First-principles data

At the r2SCAN+rVV10 level, Ga adatom on free-standing monolayer 2H-MoS2 (remark: depends on the cell's size; a carrier spreads over the cell; not checked against measurements) shows an uncharged defect formation energy with solid gallium as the reservoir of 1.52 eV.